Simulation summary

Formula	Case	Theory	Remark	Zn 2p BE shift vs. mean Zn BE of the defect-free film [eV]
amorphous oxide of In and Zn in the atomic ratio 1:3	Zn atom (with a share of the trapped electrons; neighbours O at 2.01, 2.02 and 2.05 Å; nearest metal In at 2.70 Å; 1.18 Å from the defect) at an O vacancy (charge 0; the missing O was bonded to 2 In and 1 Zn; nearest metals Zn at 1.2 Å, In at 1.9 Å, In at 2.1 Å, Zn at 3.2 Å and Zn at 3.4 Å)	r2SCAN ΔSCF	not checked against measurements; a learned potential made the glass	0.54